bare θ-TaN(0001), ending in Ta, surface Ta atom (bonded to H and 3 N, and to C of the adsorbate; level with the adsorbate-free surface's top heavy atom) beside reacted SiMe3(NMe2) (split into C4H12NSi (on Ta), CH2 (on Ta) and H (on Ta)), adsorption density 1.12 nm⁻² by PBEsol ΔSCF on r2SCAN+rVV10 geometries (remark: its lab check passed, but had no case like this; the surface is metastable, as it has a lower form; other products may be lower) => tantalum 4f7/2 core-electron binding energy shift (ΔCEBE) from the same level in the substrate -0.58 eV